Simulation summary

compound & space group & case & functional & remark & result \\
\hline
gallium zinc oxide (amorphous, 2 Ga per 1 Zn) & - & Zn atom (bonded to 4 O at 1.91 to 2.13 Å), sample 6, generated by quenching, no defect introduced & r2SCAN with semicore states & such values missed their lab check; a learned potential made the glass; the sign means little, as η is near 1 & quadrupole coupling C_Q of ⁶⁷Zn 35.0 MHz \\
β-Si$_{3}$N$_{4}$(0001) with surface densities of 6.0 nm⁻² for NH$_{2}$ and 6.0 nm⁻² for NH & - & band of the antisymmetric N-H stretch of weakly hydrogen-bonded NH2 bonded to Si (one mode per cell) at the reacting site after the step N-H* + SiMe2(NMe2)2 → N-SiMe2(NMe2)* + HNMe2, 1.5 nm² supercell & r2SCAN+rVV10 & the product may have lower forms & hydrogen-bond length from H to N 2.38 Å \\
breakdown of SiH(CH$_{3}$)$_{3}$* into SiH(CH$_{3}$)$_{2}$* and CH$_{3}$* on an Mo(110) surface carrying a preadsorbed F layer of 10.7 atoms per nm² & - & 1.12 nm² surface supercell & harmonic transition-state theory on r2SCAN+rVV10//rev-vdW-DF2 & the same calculation in rev-vdW-DF2 missed its lab check on clean surfaces' barriers; the layer has a lower arrangement that the search missed; the layer rearranges into a higher form than its reference, and a lower one may exist; only an estimate, as no saddle converged; may be too fast, as any rise to the separated fragments isn't counted & log10 of the reaction probability per collision from the gas (300 °C, if the layer doesn't block it) -5.3 \\
Al(CH3CH(CH2)CH3)2(MeCp) adsorbed on Al-terminated D023-ZrAl3(110) & - & - & optB88-vdW//rev-vdW-DF2 & the same calculation in rev-vdW-DF2 missed its lab check on binding energies & harmonic free energy of adsorption at 10 Pa (200 °C) 0.11 eV; harmonic free energy of adsorption at 10 Pa (300 °C) 0.42 eV; harmonic free energy of adsorption at 10 Pa (400 °C) 0.74 eV \\
the reaction Si2Cl6* → SiCl2SiCl3* + Cl* on Si-terminated IrSi(011) (axes b < a < c) precovered with 10.2 P per nm² & - & 1.57 nm² cell & rev-vdW-DF2 & this method missed its lab check on clean surfaces' barriers; the surface itself rearranges; the layer rearranges into a higher form than its reference, and a lower one may exist; an adsorbed state may be short-lived; the saddle has no imaginary mode on a rigid slab; DFT didn't follow the whole path & reverse activation barrier from the separately adsorbed products 0.40 eV \\
an O vacancy holding one H in amorphous In-Sc oxide (In:Sc = 5:1) & - & Fermi level at the conduction band minimum, against ½O2 and ½H2 & HSE06 (relaxed in HSE06) & a learned potential made the glass; not checked against measurements; some of its traps are shallow in r2SCAN, and may ionise in a larger cell; at some sites another trap is over 1 eV lower & standard deviation over sites of the formation energy (charge -1) 0.57 eV \\
the gas-phase dissociative ionization e⁻ + SbH(iPr)2 → Sb(iPr)2 + H⁺ + 2 e⁻ & - & - & ωB97M-V//ωB97X-D3(BJ) & not checked against measurements & thermochemical threshold energy at 0 K 16.28 eV \\
wurtzite aluminum nitride & - & Hf atom occupying an Al lattice site complexed with H at an interstitial site ($\mathrm{Hf_{Al}}$–$\mathrm{H_{i}}$), energetically preferred configuration in each charge state & HSE & not checked against measurements & change in formation energy at a hydrostatic volume change of -1.5% (charge 0) 220 meV; change in formation energy at a hydrostatic volume change of +1.5% (charge 0) -213 meV; change in formation energy at -2% biaxial strain in the (001) plane (charge 0) 438 meV; change in formation energy at +2% biaxial strain in the (001) plane (charge 0) -455 meV; change in formation energy at -1% strain under uniaxial stress along [100] in the most favourable orientation (charge 0) 59 meV; change in formation energy at +1% strain under uniaxial stress along [100] in the most favourable orientation (charge 0) -91 meV \\
α-PdCl$_{2}$(110) & - & top Pd atom (originally bonded to 4 Cl) carrying 1 CF3COO (the surface has 1 Cl fewer), surface unit cell of 1.55 nm² & r2SCAN+rVV10 & - & Bader charge of the Pd atom 0.78 e; total Bader charge of the ligands -0.54 e; outward displacement of the Pd atom 0.56 Å; length of the Pd atom's shortest bond to the surface 2.31 Å; number of the Pd atom's remaining bonds to the surface 3 \\
amorphous InGaZnO4 (cooled at 270 K/ps) & - & O atom (neighbours Ga at 1.88 Å (which has 4 O), Ga at 1.92 Å (4 O), In at 2.23 Å (4 O); 2.97 Å from the defect) at an O vacancy holding one H (charge 0; as H on metal; the missing O was bonded to 1 In and 2 Ga; nearest metals Ga at 1.7 Å, Ga at 1.7 Å, Zn at 2.9 Å, In at 3.4 Å and Zn at 3.5 Å) & HSE06 on r2SCAN geometries & not checked against measurements; a learned potential made the glass; this form is never the stable one in HSE06 & isotropic ¹⁷O hyperfine coupling -56.9 MHz; principal ¹⁷O hyperfine value (smallest in size) -46.3 MHz; principal ¹⁷O hyperfine value (middle in size) -46.4 MHz; principal ¹⁷O hyperfine value (largest in size) -78.2 MHz \\
amorphous indium gallium zinc oxide with an atomic ratio of In:Ga:Zn = 1:3:6 & - & O atom (bonded to 1 In and 3 Zn; 2.61 Å from the defect) at interstitial H (charge +1; as a hydroxyl; nearest metals Zn at 2.4 Å, Zn at 2.4 Å, Zn at 2.5 Å, In at 2.8 Å and Ga at 2.8 Å) & r²SCAN & not checked against measurements; a learned potential made the glass; includes a lasting rearrangement of the glass; without the cell's charged background, about 0.2 eV higher per unit of positive charge; with the core hole its sign may differ & initial-state O 1s binding-energy shift (relative to its element's mean in the defect-free film) -0.27 eV; initial-state O 1s binding-energy shift (relative to the same atom without the defect) -0.20 eV \\
bare (0001)-oriented titanium surface & - & ordered monolayer of the thiol C18H38S (R-SH → RS* + ½ H2, R = octadecyl), Γ = 3.85 molecules nm⁻², 2/cell & r2SCAN+rVV10 on rev-vdW-DF2 geometries & this kind of calculation missed its lab check; r2SCAN+rVV10's magnetism here may be an artefact; such changes were mostly too negative; without spin, though the layer may be magnetic & change in work function on coating -1.95 eV \\
ligand-anion loss from Pd(NH$_{2}$)(acac) by dissociative electron attachment in the gas phase, forming acac⁻ and neutral Pd(NH$_{2}$) & - & acac: acetylacetonato & B2GP-PLYP-D3(BJ)//ωB97X-D3(BJ) & not checked against measurements & thermochemical threshold energy at 0 K 0.29 eV \\
hexagonal gallium nitride & - & Mo at an interstitial site ($\mathrm{Mo_{i}}$), charge +2, spin 1, about Cs symmetry, nucleus: Ga with 4 N at 1.93 to 1.96 Å, 3.88 Å from the atom with the most spin & HSE & the isotropic part lacks core polarization & isotropic ⁶⁹Ga hyperfine coupling a 29.9 MHz; axial ⁶⁹Ga hyperfine coupling b (A∥ = a + 2b) 2.18 MHz \\
the reaction Al(CH3)* + H* → Al* + CH4* on Al/Cu-terminated η2-CuAl(001) (axes b < c < a) & - & - & harmonic transition-state theory on RPBE//rev-vdW-DF2 & a lower minimum lies just before the saddle & log10 of the forward rate constant in s⁻¹ (200 °C, per site at unit coverages) -2.5; log10 of the forward rate constant in s⁻¹ (300 °C, per site at unit coverages) 0.1; log10 of the forward rate constant in s⁻¹ (400 °C, per site at unit coverages) 2.0 \\
bare tetragonal SrTiO3(001), TiO2-ended & - & ordered monolayer of the phosphonic acid C6H7O3P (R-PO(OH)2 → RPO3H* + H*, R = phenyl, H* on a surface anion), 2.2 molecules per nm², 2 per cell & optB88-vdW on rev-vdW-DF2 geometries & this kind of calculation missed its lab check; such changes were mostly too negative & change in work function on coating (the step in the vacuum level, with no band bending) -0.82 eV \\
amorphous hydrogenated silicon-rich nitride (SiN:H) with 13 atomic percent hydrogen (simulation cell Si$_{52}$N$_{56}$H$_{16}$) & - & one He atom, lowest-energy solute site in one amorphous cell, centred 2.52 Å from the nearest atom of the solute-free host, minimum solute–host separation r(He–H) = 2.56 Å & r2SCAN+rVV10 & not checked against measurements; the glass is a bond-switching model & solution energy (from the free gas, negative if bound) -0.02 eV; zero-point correction to the solution energy 0.02 eV \\
Al$_{3}$O$_{3}$N in non-crystalline form & - & reaction Al-O + HBr → Al-Br + H-O of one molecule with one Al-O bond, typical-bond average, N = 3 & r2SCAN+rVV10 & this method missed its lab check on reaction energies; a learned potential made the glass; the search is unsure in glasses with a metal; many such bonds gave no path; at some sites the attacked bond doesn't fully break; at some sites it includes a lasting rearrangement of the glass & reaction energy (from the free gas and the empty glass, negative if favourable) 3.39 eV \\
gallium zinc oxide (amorphous, 1 Ga per 1 Zn) & - & O atom (bonded to 1 Ga and 2 Zn; 3.72 Å from the defect) at interstitial H (charge +1; as a hydroxyl; nearest metals Ga at 2.4 Å, Ga at 2.5 Å, Zn at 2.8 Å, Zn at 2.8 Å and Ga at 3.0 Å) & HSE06 on r2SCAN geometries & such values missed their lab check; a learned potential made the glass & quadrupole coupling C_Q of ¹⁷O 5.31 MHz \\
fluorinated wurtzite ZnO(10$\bar{1}$0) with 11.9 F per nm² & - & surface Zn atom (bonded to 2 O and F, and to I of the adsorbate; 1.1 Å below the adsorbate-free surface's top heavy atom) beside reacted SiH2I2 (split into FH2ISi (with F from the slab, with no bond to the surface) and I (on Zn)), surface coverage 0.75 nm⁻² & HSE06 ΔSCF on r2SCAN+rVV10 geometries & its lab check passed, but had no case like this; the surface is metastable, as it has a lower form; other products may be lower & core-level Zn 2p3/2 binding-energy shift (relative to the substrate's own line) 0.20 eV \\
reaction MoBr* + H* → Mo* + HBr* on Mo/Si-terminated tetragonal MoSi2(110) & - & - & optB88-vdW//rev-vdW-DF2 & the same calculation in rev-vdW-DF2 missed its lab check; a lower path, on which other bonds change too, may exist & activation barrier from the separately adsorbed reactants 2.14 eV \\
V_O near the a-ZrO$_{2}$/a-Al$_{2}$O$_{3}$ interface & - & layer: amorphous ZrO$_{2}$, distance from interface 1: 3.2 Å, bonded atoms: 3 Zr & HSE & one site in one model; this method missed its lab check & isotropic Zr-91 hyperfine coupling of the atom with the most spin (charge state +1) -48.1 MHz \\
N/Rh(100) with 0.9 N atoms nm⁻² adsorbed on the originally clean surface & - & removal of one surface atom as Rh(g), surface unit cell of 1.15 nm² & RPBE//r2SCAN+rVV10 & not checked against measurements; an upper bound & removal energy (at the easiest site found, with any ligands taken from the surface) 5.33 eV \\
aqueous conversion of [Bi(C2H8N2)2(H2O)4]³⁺ (distorted dodecahedral, singlet, ligand bound by 4 amine N) to [Bi(C2H8N2)(C2H9N2)(OH)(H2O)2]³⁺ (pentagonal pyramidal, singlet, ligand bound by 3 amine N, protonated at amine N) & - & balanced by liquid water; ligand, in any protonation state: ethylenediamine & r2SCAN-D4/SMD//B3LYP-D4 with no outer waters & not checked against measurements & standard Gibbs energy change at 25 °C -10.8 kJ/mol \\
diamond cubic silicon & Fd$\bar{3}$m, No. 227 & substitutional Zn complexed with Co at an interstitial site ($\mathrm{Zn_{Si}}$–$\mathrm{Co_{i}}$), spin magnetic moments of 0 and 1 μB in charge states +1 and 0, respectively & HISS & may be a broken-symmetry spin state; the spin is unsure; such values missed their lab check & emission width at 0 K (electron capture at charge +1) 0.14 eV \\
a 4-atom Re cluster on monolayer MoSe2 & - & lowest form found, unreacted with the surface & GGA-PBEsol & the same calculation in r2SCAN+rVV10 missed its lab check; rests on an intact structure that is metastable against reacting with the surface & binding energy per atom against isolated adatoms (positive if bound) 3.00 eV; energy to detach one atom as an isolated adatom 4.45 eV; energy per atom relative to the bulk metal 3.85 eV; binding energy per atom against free atoms (positive if bound) 4.93 eV; energy to split into adsorbed clusters of 2 and 2 atoms 5.43 eV \\
indium gallium oxide (amorphous, 1 In per 2 Ga) & - & 24 In atoms, sample 3, generated by quenching, no defect introduced & r2SCAN with semicore states & such values missed their lab check, which had only other elements; a learned potential made the glass & mean size of the quadrupole coupling C_Q of ¹¹⁵In (over all) 243 MHz; mean size of the quadrupole coupling C_Q of ¹¹⁵In (over the 9 bonded to 5 O) 246 MHz; mean size of the quadrupole coupling C_Q of ¹¹⁵In (over the 14 bonded to 6 O) 251 MHz \\
CH$_{2}$CC* → CH$_{2}$* + C2* on Al-terminated NiAl(100) & - & - & RPBE//rev-vdW-DF2 & - & activation barrier from the adsorbed reactant 1.64 eV \\
polar orthorhombic hafnium oxide & Pca2$_{1}$, No. 29 & F atom occupying an O lattice site complexed with a Sc atom occupying a Hf lattice site ($\mathrm{F_{O}}$–$\mathrm{Sc_{Hf}}$), charge -1, spin 1/2, on the O site with 3 Hf at a mean 2.10 Å, about C1 symmetry, nucleus: Hf with 7 O at 2.04 to 2.26 Å, 5.93 Å from the atom with the most spin & PBEsol on HSE06 geometries & hardly checked against measurements for such a metal; this charge is never the stable one; the electron may be partly the host's own; the orbital term is left out, and may be large; the isotropic part lacks core polarization & isotropic ¹⁷⁷Hf hyperfine coupling a 15.9 MHz; axial ¹⁷⁷Hf hyperfine coupling b (A∥ = a + 2b) 0.42 MHz \\
Si$_{2}$N$_{2}$O (disilicon dinitride oxide) & Cmc2$_{1}$, No. 36 & F atom occupying an O lattice site complexed with a F atom occupying an O lattice site ($\mathrm{F_{O}}$–$\mathrm{F_{O}}$), charge -1, spin 1/2, about Cs symmetry, nucleus: Si with 3 N at 1.77 to 1.80 Å and 2 F at 1.89 to 1.91 Å, with the most spin, mean of 2 alike & DD-PBE0 on HSE06 geometries & this charge is never the stable one; the isotropic part lacks core polarization & isotropic ²⁹Si hyperfine coupling a -290 MHz; axial ²⁹Si hyperfine coupling b (A∥ = a + 2b) -24.6 MHz \\
alpha-alumina & - & Ca atom occupying an Al lattice site complexed with a Ga atom occupying an Al lattice site ($\mathrm{Ca_{Al}}$–$\mathrm{Ga_{Al}}$), charge 0, spin 1/2, about C1 symmetry, nucleus: O with 4 Al at 1.86 to 1.99 Å, 2.56 Å from the atom with the most spin & DD-PBE0 on HSE06 geometries & - & isotropic ¹⁷O hyperfine coupling a -5.68 MHz; axial ¹⁷O hyperfine coupling b (A∥ = a + 2b) -6.00 MHz; quadrupole coupling eQVzz/h of ¹⁷O 2.09 MHz; net spin on the atom (in its Voronoi cell) 0.031 electrons \\
zinc-blende GaAs & F-43m & interstitial Fe & HSE & a lower state may be missing; a charge may not be stable; this method missed its lab check on levels & zero phonon line (electron capture at charge +2) 1.19 eV \\